DFT results

According to r2SCAN+rVV10, a surface Ta atom (bonded to H and 4 N, and to Si of the adsorbate; 0.5 Å below the adsorbate-free surface's top heavy atom; one of 2 alike) beside reacted SiH3 (split into SiH (on N and Ta) and 2 × H (on Ta)) on adsorbate-free cubic-phase TaN(100) with structural distortion (adsorbed at a surface density of 0.65 × 10¹⁴ per cm²) (remark: the thin slab distorts; the surface is metastable, as it has a lower form; other products may be lower) has a bond length d(Ta-H) of 1.81 angstrom, a minimum bond distance r_min(Ta–N) of 2.26 angstrom, a longest Ta–N bond length of 2.33 angstrom and a tantalum–silicon bond distance to the adsorbate of 2.54 angstrom.
According to r2SCAN+rVV10, a surface Ta atom (bonded to H and 10 Ta, and to C of the adsorbate; 0.1 Å above the adsorbate-free surface's top heavy atom; one of 2 alike) beside reacted ZnEt2 (split into C2H5Zn (on Ta) and C2H5 (on Ta)) on uncovered (110) face of tantalum (adsorbed at a surface density of 0.81 × 10¹⁴ per cm²) (remark: other products may be lower) has a bond length d(Ta-H) of 2.16 angstrom, a minimum Ta–Ta bond length of 2.80 angstrom, a largest bond length d(Ta–Ta) of 3.34 angstrom and a tantalum–carbon bond distance to the adsorbate of 2.47 angstrom.